Computed values

* P1 S1 Se2 Zn1 (space group P-1, triclinic): MACE-MPA-0+D3(BJ) (machine-learned potential) E_form -0.4 eV per atom